Q: What does PBE+U give for CsCr2F6 (C2)?
A: The maximum on-site magnetic moment is 3.10 Bohr magnetons, the μ_0M_s is 0.00 T and the FM stabilisation energy against the most favourable competing order is -3 meV per magnetic atom.

Task: estimate the r²SCAN+rVV10 result for GdI2 (P2/c).
Answer: maximum on-site magnetic moment 7.29 Bohr magnetons, μ_0M_s 0.00 T, abs((N_↑ − N_↓)/(N_↑ + N_↓)) at EF 0.0 % and FM stabilisation energy against the most favourable competing order -6 meV per magnetic atom
Experiment gives GdI2 (P63/mmc) a saturation moment per atom of 2.44 μB (bulk).

Q: What does DFT-PBE give for tetragonal Ce3Ga2 (P42/mnm, No. 136)?
A: The maximum on-site magnetic moment is 0.76 Bohr magnetons, the μ_0M_s is 0.22 T, the abs((N_↑ − N_↓)/(N_↑ + N_↓)) at EF is 32 % and the FM stabilisation energy against the most favourable competing order is 9 meV per magnetic atom.

Task: estimate the DFT-r2SCAN result for orthorhombic Mg2FeCoSi2 (Pmc21, No. 26) (remark: the magnetic order is undecided).
Answer: maximum on-site magnetic moment 2.16 Bohr magnetons, μ_0M_s 0.25 T, abs((N_↑ − N_↓)/(N_↑ + N_↓)) at EF 13 % and FM stabilisation energy against the most favourable competing order 3 meV per magnetic atom

Task: estimate the r²SCAN+rVV10 result for monoclinic Cu(IO3)2 (P21/m, No. 11) (remark: the magnetic order is undecided).
Answer: maximum on-site magnetic moment 0.69 Bohr magnetons, μ_0M_s 0.09 T and FM stabilisation energy against the most favourable competing order 0.0 meV per magnetic atom

Task: estimate the DFT-PBE result for tetragonal BiNp2O2 (I4/mmm, No. 139).
Answer: maximum on-site magnetic moment 3.14 Bohr magnetons, μ_0M_s 0.00 T, abs((N_↑ − N_↓)/(N_↑ + N_↓)) at EF 0.0 % and FM stabilisation energy against the most favourable competing order -19 meV per magnetic atom

Q: What does DFT-PBE give for monoclinic Cs2FeO4 (P21/m, No. 11)?
A: The maximum on-site magnetic moment is 1.18 Bohr magnetons, the μ_0M_s is 0.00 T and the FM stabilisation energy against the most favourable competing order is -1 meV per magnetic atom.

Task: estimate the r²SCAN+rVV10 result for monoclinic CrPSe4 (C2/m, No. 12).
Answer: maximum on-site magnetic moment 2.87 Bohr magnetons, μ_0M_s 0.00 T and FM stabilisation energy against the most favourable competing order -2 meV per magnetic atom

Q: What does DFT-r2SCAN give for rhombohedral BaMnS6 (R-3, No. 148)?
A: The maximum on-site magnetic moment is 2.85 Bohr magnetons, the μ_0M_s is 0.00 T and the FM stabilisation energy against the most favourable competing order is -49 meV per magnetic atom.

Task: estimate the DFT-r2SCAN result for monoclinic OsN2F4 (C2/m, No. 12).
Answer: maximum on-site magnetic moment 0.65 Bohr magnetons, μ_0M_s 0.00 T and FM stabilisation energy against the most favourable competing order -117 meV per magnetic atom

Task: estimate the r²SCAN+rVV10 result for trigonal Ni2TeO6 (P-31m, No. 162) (remark: the magnetic order is undecided).
Answer: maximum on-site magnetic moment 0.89 Bohr magnetons, μ_0M_s 0.00 T, abs((N_↑ − N_↓)/(N_↑ + N_↓)) at EF 0.0 % and FM stabilisation energy against the most favourable competing order 0.0 meV per magnetic atom

Task: estimate the DFT-r2SCAN result for cubic Ce3Pd3Bi4 (I-43d, No. 220) (remark: the magnetic order is undecided).
Answer: maximum on-site magnetic moment 0.91 Bohr magnetons, μ_0M_s 0.00 T, abs((N_↑ − N_↓)/(N_↑ + N_↓)) at EF 2 % and FM stabilisation energy against the most favourable competing order -6 meV per magnetic atom